Computed values

Q: What does r2SCAN meta-GGA give for CaAg2Ga5 in No. 71?
A: The unscreened plasma energy of free electrons is 5.21 eV, the least unscreened plasma energy over polarisations is 4.79 eV, the lowest plasmon is 12.30 eV, the plasmonic quality −ε1/ε2 at 633 nm is 0.51, the sunlight absorbed by an opaque piece is 30 % and the daylight through a 10 nm film is 14 %.

Task: estimate the r2SCAN meta-GGA result for Hf3Rh4Si4 in No. 71.
Answer: volume 15 Å³ per atom